DFT-r2SCAN predicts that C replacing one Si atom near the interface of the HfO₂/Si(001) stack after H addition (interface 1 (HfO₂ on the upper Si(001) face), 3.2 Å into the Si) (remark: one site in one model; shallow levels aren't counted; the passivant doesn't stay bonded at the defect; its depth differs with its charge) has a stable charge state throughout the Si band gap of 1 e.